Compound & Theory & Result \\
\hline
interstitial S in the amorphous film of an a-Ti$_{0.50}$Si$_{0.50}$/Si contact (site 1, 2 Ti and 5 Si neighbors, wide sample 8) & PET-MAD (a learned potential, unrelaxed) & segregation energy relative to the bulk 0.771 eV \\
Σ11(113) grain boundary in copper with boron both occupying interstice 1 and replacing the host atom at the large-volume site & r²SCAN (CP2K, on a learned potential's structure) & specific resistance γ$_R$ 0.5854 fΩ m² \\
a-Ti$_{0.50}$Ge$_{0.50}$/Ge (contact sample 1, dopant: P_Ge, plane 2, site 2, NN: 4 Ge) & HSE06 (our DFT code, unrelaxed) & segregation energy relative to the bulk -0.405 eV; ΔSBH for electrons -0.411 eV \\
atomic oxygen on a +1% strained Pt(111) surface & the mean of r²SCAN and BEEF-vdW & ΔE$_{ads}$(O, θ = 1/4 ML) -1.16 eV; incremental adsorption energy of O from 1/4 to 1/2 ML coverage -0.669 eV; work function at 1/4 ML relative to the clean surface 0.14 eV; perpendicular O vibrational frequency at 1/4 ML 442 cm⁻¹; ΔE$_{swap}$ of the top two layers with O adsorbed 0.00 eV/atom \\
Ga for Si in plane 2 (site 3, with 4 Si as neighbours) at a contact of amorphous Ti0.50Si0.50 on Si, sample 22 & r²SCAN & extra volume due to the impurity atom 1.84 Å3; residual energy following removal of the dopant impurity 0.00078 eV; unrecovered volume change after removing the dopant (magnitude) 0.28 Å3 \\
H$_3$Si-PH$_2$ bond activation by insertion of CHF & OrbMol (a learned potential, on PBE0 structures) & complex binding energy 112.24 kJ mol⁻¹; barrier to insertion -78.93 kJ mol⁻¹; reaction energy E$_{rxn}$ -311.80 kJ mol⁻¹ \\
(20$\bar{2}$1) GB in Ru & r²SCAN & grain boundary energy 1.01 J/m2; excess volume per unit area 0.103 Å; specific resistance γ$_R$ 0.4794 fΩ m² \\
O$_2$ on 1 ML Cu/Os(0001) at an oxygen coverage of 1/2 ML & PET-MAD (a learned potential) & E$_{act}$ (O$_2$ diss.) 0.00 eV; O$_2$ dissociative adsorption energy E$_{ads}$ -2.06 eV \\
W Σ9(114) GB + Si_i (site 1) + C_i (site 3) & LDA (SIESTA, on a learned potential's structure, single-ζ) & specific resistance γ$_R$ 1.585 fΩ m² \\
P substituting for Si in atomic layer 1 (site 3, coordinated by 1 Ti, 1 Ge and 2 Si) in sample 1 of an amorphous Ti$_{0.50}$(Si,Ge)0.50 contact on Si$_{0.5}$Ge$_{0.5}$ & HSE06 with spin–orbit coupling & segregation energy relative to the bulk -1.07 eV; ΔSBH for electrons -0.335 eV \\
Si⁰–Sn–O diffusion pathway of As, with Sn substituted for Si²⁺, in Si(001)/SiO$_2$ interface model A (entry 32: Si–Si distance 2.36 Å, Si–O–Si angle 142°) & PET-MAD (a learned potential) & reaction energy of the hop 1.67 eV; migration barrier 2.38 eV \\
Ge diffusion via the O–Si⁴⁺–Se_O path at the Si(110)/SiO$_2$ interface (model D, site 12, ∠Si–O–Si = 128°, 127°) & PET-MAD (a learned potential) & ΔE$_f$ referenced to the same atom in the Si crystal 3.56 eV; reaction energy of the hop -0.658 eV \\